Task: estimate the r²SCAN-D4/SMD//B3LYP-D4 with no outer waters result for the aqueous conversion of [Au(SO4)(OH)(H2O)2] (square planar, singlet, ligand bound by 1 sulfuryl O) to [Au(SO4)(OH)(H2O)] (square planar, singlet, ligand bound by 2 sulfuryl O) (balanced by liquid water; ligand, in any protonation state: sulfate) (remark: not checked against measurements).
Answer: standard ΔG at 25 °C 10.6 kJ mol⁻¹

Task: estimate the LC-ωPBE-D3(BJ)/SMD//B3LYP-D4 with no outer waters result for the aqueous conversion of [WO2(C7H4O3)(OH)2]²⁻ (distorted octahedral, singlet, ligand bound by 1 carboxyl O and 1 phenolic O) to [WO3(C7H4O3)]²⁻ (trigonal bipyramidal, singlet, ligand bound by 1 carboxyl O and 1 phenolic O) (balanced by liquid water; ligand, in any protonation state: salicylate) (remark: not checked against measurements).
Answer: standard ΔG at 25 °C 5.3 kJ mol⁻¹

Task: estimate the PBE0-D3(BJ)/SMD//B3LYP-D4 with no outer waters result for the aqueous conversion of [Sn(C2O4)2(H2O)2] (octahedral, singlet, ligand bound by 4 carboxyl O) to [Sn(C2HO4)(C2O4)(OH)(H2O)2] (octahedral, singlet, ligand bound by 3 carboxyl O, protonated at carboxyl O) (balanced by liquid water; ligand, in any protonation state: oxalate) (remark: not checked against measurements).
Answer: standard ΔG at 25 °C 10.3 kJ mol⁻¹

Q: What does ωB97M-V/SMD//B3LYP-D4 with 12 explicit outer waters and a learned potential's vibrations give for the aqueous conversion of [Sn(C2H7O7P2)(H2O)3]⁺ (seesaw, singlet, ligand bound by 1 phosphoryl O, protonated at alcohol O and phosphoryl O ×3) to [Sn(C2H7O7P2)(H2O)2]⁺ (square pyramidal, singlet, ligand bound by 1 alcohol OH and 2 phosphoryl O, protonated at coordinated alcohol O and phosphoryl O ×3) (balanced by liquid water; ligand, in any protonation state: 1-hydroxyethane-1,1-diphosphonate) (remark: not checked against measurements; unsure by about 10 kJ/mol)?
A: The standard ΔG at 25 °C is 15.0 kJ mol⁻¹.

Q: What does LC-ωPBE-D3(BJ)/SMD//B3LYP-D4 with no outer waters give for the aqueous conversion of [Hf(C5H7NO4)(OH)2(H2O)2] (distorted pentagonal bipyramidal, singlet, ligand bound by 1 amine N and 2 carboxyl O) to [Hf(C5H7NO4)(OH)2(H2O)] (octahedral, singlet, ligand bound by 1 amine N and 2 carboxyl O) (balanced by liquid water; ligand, in any protonation state: L-glutamate) (remark: not checked against measurements)?
A: The standard ΔG at 25 °C is -9.5 kJ mol⁻¹.

Q: What does ωB97M-V/SMD//B3LYP-D4 with 12 explicit outer waters and a learned potential's vibrations give for the aqueous conversion of [Co(C6H18N4)(H2O)2]²⁺ (octahedral, quartet, ligand bound by 4 amine N) to [Co(C6H18N4)(H2O)]²⁺ (square pyramidal, doublet, ligand bound by 4 amine N) (balanced by liquid water; ligand, in any protonation state: triethylenetetramine) (remark: not checked against measurements; unsure by about 10 kJ/mol)?
A: The standard ΔG at 25 °C is 30.0 kJ mol⁻¹.

Task: estimate the ωB97M-V/SMD//B3LYP-D4 with no outer waters result for the aqueous conversion of [Zn(C10H8N2)(H2O)4]²⁺ (octahedral, singlet, ligand bound by 2 ring N) to [Zn(C10H8N2)(H2O)3]²⁺ (trigonal bipyramidal, singlet, ligand bound by 2 ring N) (balanced by liquid water; ligand, in any protonation state: 2,2′-bipyridine) (remark: not checked against measurements).
Answer: standard ΔG at 25 °C 7.6 kJ mol⁻¹

Task: estimate the r²SCAN-D4/SMD//B3LYP-D4 with no outer waters result for the aqueous conversion of [WO2(C2HO4)(C2O4)(H2O)]⁻ (distorted octahedral, singlet, ligand bound by 3 carboxyl O, protonated at carboxyl O) to [WO(C2O4)2(OH)]⁻ (octahedral, singlet, ligand bound by 4 carboxyl O) (balanced by liquid water; ligand, in any protonation state: oxalate) (remark: not checked against measurements).
Answer: standard ΔG at 25 °C -7.7 kJ mol⁻¹

Task: estimate the LC-ωPBE-D3(BJ)/SMD//B3LYP-D4 with no outer waters result for the aqueous conversion of [B(C6H5O7)(OH)]⁻ (tetrahedral, singlet, ligand bound by 1 alcohol O and 2 carboxyl O, protonated at carboxyl O) to [B(C6H6O7)(OH)2]⁻ (tetrahedral, singlet, ligand bound by 1 alcohol O and 1 carboxyl O, protonated at carboxyl O ×2) (balanced by liquid water; ligand, in any protonation state: citrate) (remark: not checked against measurements).
Answer: standard ΔG at 25 °C 32.5 kJ mol⁻¹

Task: estimate the PBE0-D3(BJ)/SMD//B3LYP-D4 with no outer waters result for the aqueous conversion of [Pt(C3H3O4)(H2O)3]⁺ (square planar, singlet, ligand bound by 1 carboxyl O, protonated at carboxyl O) to [Pt(C3H3O4)(H2O)2]⁺ (square planar, singlet, ligand bound by 2 carboxyl O, protonated at carboxyl O) (balanced by liquid water; ligand, in any protonation state: malonate) (remark: not checked against measurements).
Answer: standard ΔG at 25 °C 2.8 kJ mol⁻¹

Task: estimate the PBE0-D3(BJ)/SMD//B3LYP-D4 with no outer waters result for the aqueous conversion of [Ga(C2H3O2)3(H2O)3] (octahedral, singlet, ligand bound by 3 carboxyl O) to [Ga(C2H3O2)3(H2O)2] (octahedral, singlet, ligand bound by 4 carboxyl O) (balanced by liquid water; ligand, in any protonation state: acetate) (remark: not checked against measurements).
Answer: standard ΔG at 25 °C -0.3 kJ mol⁻¹

Task: estimate the ωB97M-V/SMD//B3LYP-D4 with no outer waters result for the aqueous conversion of [Zr(C4H2O4)(OH)2(H2O)2] (distorted octahedral, singlet, ligand bound by 2 carboxyl O) to [Zr(C4H2O4)(OH)2(H2O)5] (square antiprismatic, singlet, ligand bound by 1 carboxyl O) (balanced by liquid water; ligand, in any protonation state: maleate) (remark: not checked against measurements).
Answer: standard ΔG at 25 °C 42.9 kJ mol⁻¹

Q: What does PBE0-D3(BJ)/SMD//B3LYP-D4 with no outer waters give for the aqueous conversion of [Al(C9H6NO)(H2O)4]²⁺ (octahedral, singlet, ligand bound by 1 phenolic O and 1 ring N) to [Al(C9H7NO)(OH)(H2O)4]²⁺ (octahedral, singlet, ligand bound by 1 phenolic O, protonated at ring N) (balanced by liquid water; ligand, in any protonation state: 8-hydroxyquinolinate) (remark: not checked against measurements)?
A: The standard ΔG at 25 °C is 8.0 kJ mol⁻¹.

Q: What does LC-ωPBE-D3(BJ)/SMD//B3LYP-D4 with no outer waters give for the aqueous conversion of [Au(C10H13N2O8)(OH)]⁻ (distorted square pyramidal, singlet, ligand bound by 2 amine N and 2 carboxyl O, protonated at carboxyl O) to [Au(C10H12N2O8)]⁻ (square planar, singlet, ligand bound by 2 amine N and 2 carboxyl O) (balanced by liquid water; ligand, in any protonation state: ethylenediaminetetraacetate) (remark: not checked against measurements)?
A: The standard ΔG at 25 °C is -10.8 kJ mol⁻¹.

Task: estimate the r²SCAN-D4/SMD//B3LYP-D4 with no outer waters result for the aqueous conversion of [CeO(C2H5NO2)(H2O)5]²⁺ (pentagonal bipyramidal, singlet, ligand bound by 1 carboxyl O, protonated at amine N) to [Ce(C2H5NO2)(OH)2(H2O)4]²⁺ (dodecahedral, singlet, ligand bound by 2 carboxyl O, protonated at amine N) (balanced by liquid water; ligand, in any protonation state: glycinate) (remark: not checked against measurements).
Answer: standard ΔG at 25 °C -12.8 kJ mol⁻¹